DFT results

Crystal; System; Functional; Remark; Result
hydrogenated amorphous carbon (a-C:H, 36 at.% H, C96H54 cell); one CO2 molecule, lowest-energy interstitial site of one cell, centre 2.8 Å from the nearest pristine host atom, shortest contact with the host O···H 2.45 Å; PBE0-D3(BJ) on r²SCAN+rVV10 geometries; "not checked against measurements; the glass is a bond-switching model; for the intact gas, which may also react with the glass"; binding energy of the dissolved species in the host (free gas as zero, negative if bound) -0.42 eV
FE ZrO2(111) (Pca2_1) between N-terminated VN(111) plates with no voltage across them; 6 cation layers, rock-salt VN strained to match the film, abrupt interfaces, single domain, polarization referenced to cubic fluorite; spin-polarized r²SCAN+rVV10 on geometries relaxed without spin; "the same calculation in HSE06 missed its lab check; the electrode is strained by up to 6.5%; an electrode reconstructed"; "electron SBH at the interface on the tail side of the polarization vector 1.12 eV; electron barrier Φe at the interface with positive bound polarization charge 1.51 eV; φBp at the interface where P points from the electrode into the film 3.28 eV; hole injection barrier at the electrode to which the polarization points 2.90 eV"